{"compound": "(110) face of bare tantalum", "system": "ordered monolayer of the phosphonic acid C18H39O3P (R-PO(OH)2 → RPO3* + H2, R = octadecyl), 4.35 molecules per nm², 1 per cell", "method": "optB88-vdW on rev-vdW-DF2 geometries", "remark": "not checked against measurements; noisy by about 0.05 eV", "work function of the bare surface [eV]": 4.99}
{"compound": "perovskite BaZrO3:Hf (2 Hf_Zr per 8 f.u.)", "system": "one quasi-random cell, stress-free, space group Cmcm, pseudocubic axes a ≤ b ≤ c, single domain at 0 K and fixed strain", "method": "DFT-PBEsol", "remark": "the same calculation in r2SCAN+rVV10 missed its lab check; its symmetry isn't settled", "mean static relative permittivity": 52.2, "static dielectric tensor component ε_aa": 52.5, "static permittivity in the b direction": 52.1, "static relative permittivity along the c axis": 52.1}
{"compound": "GaAl3P4", "space_group": "P-43m", "system": "In on Al's site, an ordered alloy", "method": "DD-RSH-CAM", "d_min(In–P), q = 0 [Å]": 2.52, "off-center displacement of In (charge state 0) [Å]": 0.00}
{"compound": "α-quartz GeO2", "space_group": "P3_121", "system": "V_Ge-F_O associate, charge 0, spin 1/2, about C1 symmetry, nucleus: O with 1 Ge at 1.77 Å, with the most spin", "method": "DD-PBE0 on HSE06 geometries", "a_iso(¹⁷O) [MHz]": -42.9, "anisotropic part b of the ¹⁷O hyperfine interaction (A∥ = a_iso + 2b) [MHz]": -139, "¹⁷O nuclear quadrupole coupling e²Qq/h [MHz]": -14.9, "N↑ − N↓ in the atom's Voronoi cell [electrons]": 0.968}
{"compound": "alpha-Al2O3", "space_group": "R-3c", "system": "Mg_Al-C_Al associate, charge +2, spin 1, about C1 symmetry, nucleus: O with 3 Al at 1.79 to 1.87 Å, 2.55 Å from the atom with the most spin", "method": "DD-PBE0 on HSE06 geometries", "a_iso(¹⁷O) [MHz]": -7.06, "anisotropic part b of the ¹⁷O hyperfine interaction (A∥ = a_iso + 2b) [MHz]": -3.63, "¹⁷O nuclear quadrupole coupling e²Qq/h [MHz]": 3.73, "N↑ − N↓ in the atom's Voronoi cell [electrons]": 0.045}
{"compound": "Ge(111) surface with each topmost Ge atom bonded to one H atom", "system": "etch step (*Ge)GeBr3 + H2O(g) → *GeH + GeBr3(OH)(g) (H2O breaking the last Ge-Ge back bond), 1.25 nm² cell", "method": "r2SCAN+rVV10", "ΔZPE‡ (relative to the adsorbed state) [eV]": -0.05, "zero-point vibrational energy (ZPVE) contribution to the transition state energy relative to isolated reactants [eV]": -0.01, "ZPE correction to the reactant adsorption energy [eV]": 0.04, "zero-point correction ΔE_ZPE to the energy of reaction from isolated reactants to isolated products [eV]": -0.03}
{"compound": "clean (110) surface of tungsten", "system": "N atom (in C6H14N; bonded to 2 C, and to 2 W of the surface) of the adsorbed product of the step SiH3(NiPr2) → SiH3* + NiPr2*, coverage 0.88 per nm²", "method": "r2SCAN ΔSCF on r2SCAN+rVV10 geometries", "remark": "its lab check passed, but had no case like this; the product may have lower forms", "N 1s binding energy (referenced to the Fermi level, calibrated to one measured line) [eV]": 398.31}
{"compound": "cubic In2O3", "system": "Ga_In-Ga_In associate, charge +1, spin 1/2, on the In site with 6 O at a mean 2.18 Å and the In site with 6 O at a mean 2.19 Å, about C1 symmetry, nucleus: In with 6 O at 2.12 to 2.31 Å, 2.31 Å from the atom with the most spin", "method": "DD-PBE0 on HSE06 geometries", "NQCC of ¹¹⁵In [MHz]": 172, "N↑ − N↓ in the atom's Voronoi cell [electrons]": -0.005}
{"compound": "V_O close to the interface in SiO2/Si(001) model 3", "system": "5.7 Å into the amorphous SiO2 from interface 1, total charge 0, reaction: Si-Si + NH3 → Si-NH2 + H-Si", "method": "RPBE", "remark": "one path at one site in one model; an end point may not be fully relaxed; may include a change elsewhere in the stack; more than one step, with one saddle converged; not checked against measurements", "reverse reaction barrier [eV]": 2.05}
{"compound": "the reaction Al(N(CH3)2)(iPr-amd)* → Al(N(CH3)2)* + iPr-amd* on Al-terminated Ni2Al3(10-11)", "system": "iPr-amd: N,N'-diisopropylacetamidinate", "method": "r2SCAN+rVV10//rev-vdW-DF2", "remark": "this method puts whole depositions too far uphill", "surface reaction energy ΔE, each adsorbate in its own cell [eV]": -0.23}
{"compound": "reaction CoCp2* → Co(cyclo[CCHCHCHCH])(Cp)* + H* on Co/Si-terminated CoSi(100) precovered with 2.6 N(CH3)2 per nm²", "system": "1.56 nm² cell", "method": "r2SCAN+rVV10//rev-vdW-DF2", "remark": "the same calculation in rev-vdW-DF2 missed its lab check on clean surfaces' barriers; any barrier to entering the layer is left out; the slab's lower magnetic state isn't used", "TS energy vs. gas-phase reactant [eV]": -0.72}
{"compound": "amorphous InGaZnO4", "system": "reaction In-O + H2 → In-H + H-O of one molecule with one In-O bond, at one 2.26 Å bond picked as typical, with the attacked In bonded to 6 O, and the leaving O to 2 Zn and 2 In at angles of 90°, 99° and 132° to the bond", "method": "r2SCAN+rVV10", "remark": "a learned potential made the glass; reducing the cations instead may be far more favourable", "ZPE correction to the barrier measured from the separated reactants (free gas and empty glass) [eV]": 0.15}